Computed values

Q: What does r2SCAN give for Y3TaO7 (space group Cmcm)?
A: The elastic bulk modulus is 172 GPa.